(101) surface of α-cristobalite SiO2 with 4.9 Q³ silanols/nm², gain peak (mostly the O-H stretch of weakly hydrogen-bonded OH bonded to Si; the lower in wavenumber of 2 such) in the infrared difference spectrum (after less before, reacting groups only, field normal to the surface, 20 cm-1 line width) of the step Sn-O-H* + HfCl4 → Sn-O-HfCl3* + HCl (earlier: SnCl4 binds at O-H and loses Cl as HCl, then H2O replaces the grafted group's Cl with OH, releasing HCl (three times)), simulation cell of 1.6 nm² / r²SCAN+rVV10 (remark: such values missed their lab check in r2SCAN+rVV10; the product may have lower forms) / harmonic wavenumber 3699 cm-1